Computed values

Formula; Space group; Case; Method; Remark; Result; experiment
Fe2MnB2; P4/mbm; -; DFT (LDA); -; incompressibility 291 GPa; -
SrPdAs; P-6m2; -; PBEsol+DMFT; -; "largest persistent d-electron local moment in the paramagnet 0.023 Bohr magnetons; largest equal-time local magnetic moment of any d shell 0.651 Bohr magnetons; m*/m_band 1.015"; -
Cd3PbS4; Pm-3m; -; DFT-r2SCAN; -; incompressibility 72 GPa; -
Al3N2As; I-4m2; -; DFT-PBEsol; without LO-TO splitting; highest optical phonon frequency at Γ 606 1/cm; -
RhFeNi2O6; R3; R3 order with 75% unlike pairs; DFT-PBEsol; doubtful: two programs disagree under PBEsol; "DOS within ~0.4 eV of EF 0.667 states/eV per atom; maximum spin magnetic moment on a single atom 1.638 Bohr magnetons; relative energy taking the R3 atomic ordering with 100% unlike-species pairs as zero 4.564 meV atom⁻¹"; -
SrCaAu2Ga2; P-3m1; -1% uniaxial strain along [0001]; PBEsol+D3(BJ)+SOC; doubtful: the k-mesh, or the interpolation on it, may be too coarse; DOS within ~0.2 eV of EF 0.563 states/eV per atom; -
LaB6; P4/mmm; on the lattice of PuB6; DFT-PBEsol; -; "DOS within ~0.4 eV of EF 0.131 states/eV per atom; Hill shear modulus 148.4 GPa; modulus of elasticity (Hill average) 359.8 GPa; C11 541.3 GPa; C12 41.28 GPa; C13 42.14 GPa"; unstrained LaB6 (Pm-3m): Young's modulus 488 GPa
mercuric oxide; P63mc; -; DFT-r2SCAN; -; "power reflection coefficient at 589 nm 21.48 %; refractive index at a wavelength of 589 nm 2.304; k at 589 nm 0.906; refractive index at a wavelength of 193 nm 1.839; k at 193 nm 0.574"; HgO (montroydite, Pnma): refractive index 2.5 (at 589 nm)